First-principles data

compound  symmetry  method  shortest Cr–Rh bond length [Å]  shortest Ni–Pt bond length [Å]
CrNiRhPt  Pmmm  DFT-r2SCAN  2.62  2.62